SrCaPt2Ga (Imm2, orthorhombic) / HSE06 / density of states within about 0.2 eV of the Fermi level 0.287 states/eV per atom / shear modulus (Hill average) 35.20 GPa / Young's modulus (Hill average) 91.05 GPa / Poisson's ratio (Hill average) 0.293 / longitudinal speed of sound in a polycrystal 3.737 km/s / transverse speed of sound in a polycrystal 2.022 km/s